amorphous SiO2 surface bearing 4.1 OH groups per nm², reaction [C4H10O2Si]H* + Hf(NMe2)4 → [C4H10O2Si]Hf(NMe2)3* + HNMe2 (Hf(NMe2)4 = tetrakis(dimethylamido)hafnium) at a full inhibitor layer of butyltrihydroxysilane (bound by Si(nBu)(OH)3 + H* → SiC4H11O2* + H2O; 2.8 per nm²), lateral cell area 1.45 nm², under 10 Pa of gas; transition-state theory on rev-vdW-DF2//r2SCAN+rVV10 (remark: not checked against measurements; an upper limit; one patch of a glass that a learned potential made; the slab has a lower form; with estimated vibrations); lg(r_net / s⁻¹) per site, competing pathways excluded, T = 150 °C 4.1; lg(r_net / s⁻¹) per site, competing pathways excluded, T = 250 °C 4.1; lg(r_net / s⁻¹) per site, competing pathways excluded, T = 350 °C 4.0
Ru (0001), bare, reaction TiCl4 → TiCl3* + Cl* at a full inhibitor layer of acetic acid (bound by AcOH → C2H3O2* + ½ H2; 7.6 per nm²), less one molecule per cell,, lateral cell area 1.57 nm², under 10 Pa of gas; transition-state theory on r2SCAN+rVV10 (remark: not checked against measurements; from a constrained structure, not a true saddle; includes a rearrangement of the surface; the product can fall back, so it assumes a further step that takes 1 s; the top may be a constrained point on the way into the layer; with estimated vibrations); lg(r_net / s⁻¹) per site, competing pathways excluded, T = 150 °C -4.6; lg(r_net / s⁻¹) per site, competing pathways excluded, T = 250 °C -6.2; lg(r_net / s⁻¹) per site, competing pathways excluded, T = 350 °C -7.2
amorphous Si3N4 surface with 4.3 NH2 nm⁻² and 4.3 NH nm⁻², reaction [C2H3O2]* + Ru(EtCp)(NC4H4) → EtCp* + [C2H3O2]Ru(NC4H4) (Ru(EtCp)(NC4H4) = (ethylcyclopentadienyl)(pyrrolyl)ruthenium) at a full inhibitor layer of acetic acid (bound by AcOH + NH2* → C2H3O2* + NH3; 4.3 per nm²), lateral cell area 1.16 nm², under 10 Pa of gas; transition-state theory on optB88-vdW//r2SCAN+rVV10 (remark: not checked against measurements; from a constrained structure, not a true saddle; its edge-sharing tetrahedra may be unusually reactive; one patch of a glass that a learned potential made; the final products' energy is unknown; the slab has a lower form; with estimated vibrations); lg(r_net / s⁻¹) per site, competing pathways excluded, T = 150 °C -55.1; lg(r_net / s⁻¹) per site, competing pathways excluded, T = 250 °C -44.9; lg(r_net / s⁻¹) per site, competing pathways excluded, T = 350 °C -38.0
amorphous Al2O3 surface bearing 7.2 OH groups per nm², reaction C4H12NOSi* + H* → C4H13NOSi at a full inhibitor layer of bis(dimethylamino)dimethylsilane (bound by SiMe2(NMe2)2 + H* → SiC4H12N* + C2H7N; 1.8 per nm²), 1.11 nm² supercell; transition-state theory on rev-vdW-DF2//r2SCAN+rVV10 (remark: r2SCAN+rVV10 missed its lab check on layers' densities and losses; one patch of a glass that a learned potential made; the slab has a lower form); lg(r_net / s⁻¹) per site, competing pathways excluded, T = 150 °C 2.1; lg(r_net / s⁻¹) per site, competing pathways excluded, T = 250 °C 5.4; lg(r_net / s⁻¹) per site, competing pathways excluded, T = 350 °C 7.7; lg(r_net / s⁻¹) per site, competing pathways excluded, T = 450 °C 9.2
amorphous HfO2 surface bearing 6.7 OH groups per nm², reaction Ru(tmm)(CO)3 → Ru(tmm)(CO)2* + CO (Ru(tmm)(CO)3 = tricarbonyl(trimethylenemethane)ruthenium) at a full inhibitor layer of 3-hexyne (bound by hexyne + H* → C6H11*; 2.5 per nm²), less one molecule per cell,, lateral cell area 1.19 nm², under 10 Pa of gas; transition-state theory on rev-vdW-DF2//r2SCAN+rVV10 (remark: not checked against measurements; one patch of a glass that a learned potential made; with estimated vibrations); lg(r_net / s⁻¹) per site, competing pathways excluded, T = 150 °C -18.3; lg(r_net / s⁻¹) per site, competing pathways excluded, T = 250 °C -14.9; lg(r_net / s⁻¹) per site, competing pathways excluded, T = 350 °C -12.6
W (110), bare, reaction Hf(NMe2)4 → C8H23HfN4* + H* (by C-H scission; Hf(NMe2)4 = tetrakis(dimethylamido)hafnium) at a full inhibitor layer of diethyl sulfide (bound by Et2S → C2H5S* + C2H5*; 2.7 per nm²), lateral cell area 1.48 nm², under 10 Pa of gas; transition-state theory on r2SCAN+rVV10 (remark: not checked against measurements; assumes that the H is carried off; the inhibitors move aside, over an unknown barrier; with estimated vibrations); lg(r_net / s⁻¹) per site, competing pathways excluded, T = 150 °C -13.5; lg(r_net / s⁻¹) per site, competing pathways excluded, T = 250 °C -12.2; lg(r_net / s⁻¹) per site, competing pathways excluded, T = 350 °C -11.3